Simulation summary

When BaMg6Al2 (P4/mmm) is calculated with BLYP, the density of states within about 0.4 eV of the Fermi level is 0.454 states/eV per atom.

We ran BEEF-vdW on the Si_{Co} defect in B2 CoFe (1 of 16 replaced) and found that its density of states within about 0.4 eV of the Fermi level is 0.897 states/eV per atom, its spin polarisation near the Fermi level is -64.74 %, its net spin moment of the cell is 69.16 μB and its largest spin moment on one atom is 2.760 μB.

We ran DFT-LDA on a neutral Fe vacancy in Fe3Al2Si (P63/mmc) (36-atom cell) and found that its density of states within about 0.4 eV of the Fermi level is 0.795 states/eV per atom, its spin polarisation near the Fermi level is -23.09 %, its net spin moment of the cell is 20.43 μB and its largest spin moment on one atom is 1.353 μB.

We ran r²SCAN+SOC on the neutral V_{Ba} defect in BaIrRhP2 (I-4m2) (25 atoms/cell) and found that its density of states within about 0.4 eV of the Fermi level is 0.480 states/eV per atom.

When the neutral N_{i} defect in Hf2Ga2Al (Fdd2) (30 atoms/cell) is calculated with AM05, the density of states within about 0.4 eV of the Fermi level is 0.405 states/eV per atom.

We ran MS-B86bl on a neutral Ge vacancy in SnPtGe (F-43m) (24-atom cell) and found that its density of states within about 0.4 eV of the Fermi level is 0.347 states/eV per atom.

When the Sc_{Zr} defect in ZrNbAl4 (F-43m) (1 of 4 replaced) is calculated with HSE12, the density of states within about 0.4 eV of the Fermi level is 0.275 states/eV per atom.

We ran r2SCAN meta-GGA on the S_{N} defect in ditungsten nitride (P6_3/mmc) (1 of 8 replaced) and found that its density of states within about 0.4 eV of the Fermi level is 0.527 states/eV per atom.

When PtAgBi2 (P-3m1) is calculated with HSE12s, the density of states within about 0.4 eV of the Fermi level is 0.310 states/eV per atom.

We ran optB88-vdW on CaAuZn3 (C2/c) and found that its density of states within about 0.4 eV of the Fermi level is 0.442 states/eV per atom.

We ran r²SCAN+D3(BJ)-ATM on the Sr_{Ca} defect in CaCuPtGe2 (I-4m2) (1 of 5 replaced) and found that its density of states within about 0.4 eV of the Fermi level is 0.420 states/eV per atom.

We ran HSE03 on Ni2H (P-3m1) (remark: doubtful: the cells may be in different spin or electronic states, so their differences needn't come from the stated change) and found that its density of states within about 0.4 eV of the Fermi level is 0.436 states/eV per atom, its spin polarisation near the Fermi level is -61.36 % and its largest spin moment on one atom is 0.784 μB.

When Ti3Si (Cmcm) is calculated with r²SCAN+rVV10 (remark: doubtful: the cell's symmetry or starting geometry may have kept it from a lower structure), the density of states within about 0.4 eV of the Fermi level is 0.906 states/eV per atom.

We ran GGA-PBEsol on Pt3NiSe8 (R-3m) and found that its density of states within about 0.4 eV of the Fermi level is 0.254 states/eV per atom.

When MgTi2Rh3 (P4/mmm) is calculated with HSE06 hybrid DFT, the density of states within about 0.4 eV of the Fermi level is 0.500 states/eV per atom.

We ran r2SCAN meta-GGA on the neutral Sb_{Ta} defect in Ti2TaSb (P4_2/mmc) (32 atoms/cell) and found that its density of states within about 0.4 eV of the Fermi level is 1.009 states/eV per atom.

When SrPt3Si2 (P6/mmm) is calculated with GGA-PBEsol, the density of states within about 0.4 eV of the Fermi level is 0.459 states/eV per atom, the shear modulus (Hill average) is 56.39 GPa, the Young's modulus (Hill average) is 151.3 GPa, the elastic constant C11 is 202.7 GPa, the elastic constant C12 is 113.5 GPa and the elastic constant C13 is 129.9 GPa.

We ran r2SCAN meta-GGA on Hf5ZrRu6 (Cmmm) and found that its density of states within about 0.4 eV of the Fermi level is 0.253 states/eV per atom.

When Pd4Cu3In2 (C2/m) is calculated with r2SCAN meta-GGA, the density of states within about 0.4 eV of the Fermi level is 0.347 states/eV per atom.

We ran r2SCAN meta-GGA on Sc3CuAl2 (P4/mmm) and found that its density of states within about 0.4 eV of the Fermi level is 0.614 states/eV per atom, its shear modulus (Hill average) is 48.74 GPa, its Young's modulus (Hill average) is 122.9 GPa, its elastic constant C11 is 131.5 GPa, its elastic constant C12 is 50.87 GPa and its elastic constant C13 is 74.68 GPa.

When Zr substituting for Hf (12-fold site) in Hf6GeAs2 (P31m) (1 in 18) is calculated with HSE06 hybrid DFT, the density of states within about 0.4 eV of the Fermi level is 0.300 states/eV per atom.

We ran r2SCAN meta-GGA on Co substituting for Rh in MgRh2NiC (P4/mmm) (1 in 12) and found that its density of states within about 0.4 eV of the Fermi level is 0.415 states/eV per atom.

When the neutral N_{i} defect in MgCo (Fd-3m) (24 atoms/cell) is calculated with r2SCAN meta-GGA, the density of states within about 0.4 eV of the Fermi level is 0.580 states/eV per atom, the spin polarisation near the Fermi level is -42.46 % and the largest spin moment on one atom is 1.907 μB.

We ran GGA-PBEsol on the Si_{Pt} defect in FeSi-type PtAl (6.25% Si doping) and found that its density of states within about 0.4 eV of the Fermi level is 0.222 states/eV per atom.